Simulation summary

According to HISS, Pt₃O₈ [R3̄] has an electronic DOS in a window of about ±0.4 eV centered on the Fermi energy of 0.326 states/eV per atom. At the PBEsol level, Ca2LuS3 [P-3m1] shows a mean atomic volume of 20.8 Å³ per atom. According to PBEsol, GdGa₃O₆ [R3] (+1.2% uniaxial strain along [0001]) has a lowest ω_opt(Γ) (< 0 if imaginary) of 124.3 cm⁻¹. At the HISS+SOC level, Cu7Al [P-6m2] (on the lattice of Zn7Al) shows a calculated band gap of 0.00 eV. At the r²SCAN+D3(BJ) level, Ti2TaNbRu4 [P4/mmm] shows a heat of formation of -0.58 eV per atom. At the MS2 level, In₂H₂IBr₃ [P3m1] (on the lattice of Sc2H2IBr3) shows an electronic DOS in a window of about ±0.2 eV centered on the Fermi energy of 0.158 states/eV per atom. According to HSE06, ZrScSb [P4/nmm] has an electronic DOS in a window of about ±0.4 eV centered on the Fermi energy of 0.686 states/eV per atom and an excess enthalpy over a mechanical mixture of P4/nmm Sc₂Sb and P4/nmm Zr₂Sb of 69.54 meV per atom. At the HSE06 level, Y₂S₂Te [Immm] shows a unit cell dimension a of 4.190 Å, a lattice constant b of 5.341 Å, a cell parameter along the c axis of 13.49 Å, a crystallographic density Dx of 4.066 g/cm3, a mean nearest-neighbour distance of 2.790 Å and an average nearest-neighbor distance around S (CN = 4) of 2.722 Å.